DFT results

DFT (r2SCAN) gives CsGeI3 in P4/mbm a volumetric mass density of 4.623 g/cc, a ⟨d_NN⟩ of 3.204 Å, a lattice constant a of 8.389 Å, a lattice constant c of 5.984 Å and an average of the 6 shortest interatomic distances from the Ge site of 2.977 Å.

SevenNet-0+D3(BJ) (machine-learned potential) predicts that Ga4Sb3Bi in P-4m2 has a bulk elastic modulus of 47 GPa.

DFT (PBE) predicts that TiSnPb2O6 in P4mm (+2.4% uniaxial strain parallel to [110]) has a theoretical band gap of 2.03 eV.

DFT (PBE) gives ordered Hf0.5Ti0.5O2 in P2_1/m (pressurized to 6 GPa) a volume of 10.6 A^3/atom.